Computed values

V₃Mo₂Ru (P4/mmm) by DFT-r2SCAN => plasma frequency 6.11 eV, rms Fermi velocity 5.67 ×10⁵ m/s, resistivity times mean free path 7.87 ×10⁻¹⁶ Ω m², lowest plasma frequency 5.60 eV, highest plasma frequency 6.35 eV, resistivity times mean free path along best axis 7.44 ×10⁻¹⁶ Ω m²
Ti5IrGa2 (I4/mmm) by DFT-r2SCAN => plasma frequency 2.37 eV, rms Fermi velocity 2.55 ×10⁵ m/s, resistivity times mean free path 23.4 ×10⁻¹⁶ Ω m², lowest plasma frequency 2.22 eV, highest plasma frequency 2.45 eV, resistivity times mean free path along best axis 22.4 ×10⁻¹⁶ Ω m²
HoCu4Au (F-43m) by DFT-r2SCAN => plasma frequency 3.59 eV, rms Fermi velocity 3.64 ×10⁵ m/s, resistivity times mean free path 16.6 ×10⁻¹⁶ Ω m²
Sr₁₀Pd (C2/m) by DFT-r2SCAN => plasma frequency 1.29 eV, rms Fermi velocity 2.41 ×10⁵ m/s, resistivity times mean free path 79.0 ×10⁻¹⁶ Ω m², lowest plasma frequency 0.97 eV, highest plasma frequency 1.46 eV, resistivity times mean free path along best axis 66.3 ×10⁻¹⁶ Ω m²
La₂Ga₂Si (C2/m) by DFT-r2SCAN => plasma frequency 2.71 eV, rms Fermi velocity 3.41 ×10⁵ m/s, resistivity times mean free path 24.5 ×10⁻¹⁶ Ω m², lowest plasma frequency 2.50 eV, highest plasma frequency 3.00 eV, resistivity times mean free path along best axis 19.5 ×10⁻¹⁶ Ω m²
Ca₂Pd₃Ga₄Sn (P4̄m2) by DFT-r2SCAN => plasma frequency 5.20 eV, rms Fermi velocity 6.99 ×10⁵ m/s, resistivity times mean free path 12.9 ×10⁻¹⁶ Ω m², lowest plasma frequency 3.06 eV, highest plasma frequency 5.99 eV, resistivity times mean free path along best axis 9.66 ×10⁻¹⁶ Ω m²
CuAg3Zn4 (P4/mmm) by DFT-r2SCAN => plasma frequency 8.65 eV, rms Fermi velocity 13.4 ×10⁵ m/s, resistivity times mean free path 9.03 ×10⁻¹⁶ Ω m², lowest plasma frequency 8.36 eV, highest plasma frequency 8.79 eV, resistivity times mean free path along best axis 8.58 ×10⁻¹⁶ Ω m²
Ti₆Pd₅Al (Immm) by DFT-r2SCAN => plasma frequency 3.64 eV, rms Fermi velocity 3.15 ×10⁵ m/s, resistivity times mean free path 12.6 ×10⁻¹⁶ Ω m², lowest plasma frequency 3.17 eV, highest plasma frequency 3.95 eV, resistivity times mean free path along best axis 11.3 ×10⁻¹⁶ Ω m²
KZr₂F₈ (C2/m) by DFT-r2SCAN => plasma frequency 1.17 eV, rms Fermi velocity 1.59 ×10⁵ m/s, resistivity times mean free path 59.3 ×10⁻¹⁶ Ω m², lowest plasma frequency 0.37 eV, highest plasma frequency 1.83 eV, resistivity times mean free path along best axis 24.7 ×10⁻¹⁶ Ω m²
YScCu₂Ge₂ (P3̄m1) by DFT-r2SCAN => plasma frequency 2.97 eV, rms Fermi velocity 4.59 ×10⁵ m/s, resistivity times mean free path 28.0 ×10⁻¹⁶ Ω m², lowest plasma frequency 2.00 eV, highest plasma frequency 3.36 eV, resistivity times mean free path along best axis 22.7 ×10⁻¹⁶ Ω m²
Ca₃Pd₃Pt (Cmcm) by DFT-r2SCAN => plasma frequency 3.18 eV, rms Fermi velocity 4.54 ×10⁵ m/s, resistivity times mean free path 24.2 ×10⁻¹⁶ Ω m², lowest plasma frequency 2.54 eV, highest plasma frequency 3.96 eV, resistivity times mean free path along best axis 15.9 ×10⁻¹⁶ Ω m²
MgPd₃Au (C2/c) by DFT-r2SCAN => plasma frequency 4.59 eV, rms Fermi velocity 5.94 ×10⁵ m/s, resistivity times mean free path 15.2 ×10⁻¹⁶ Ω m², lowest plasma frequency 3.69 eV, highest plasma frequency 5.44 eV, resistivity times mean free path along best axis 11.5 ×10⁻¹⁶ Ω m²